Computed values

1. nitrogen at the Σ17 (530) symmetric grain boundary with tilt axis [001] in body-centred cubic molybdenum, interstitial impurity, 3.46 impurity atoms per nm²: r2SCAN meta-GGA minimum N-Mo distance 2.04 Å, N solute Bader net charge -1.53 e, GB expansion along the plane normal, referenced to the clean GB 0.17 Å